formula & symmetry & theory & result \\
\hline
Cr2VO6 & P42/mnm & r²SCAN+U & density 4.81 g/cm³; energy above competing phases 39 meV/atom; states at Fermi level 0.16 per eV per atom \\
ZnBe3ReN5 & No. 9 & r2SCAN & density 6.22 g/cm³; cohesive energy 5.06 eV/atom \\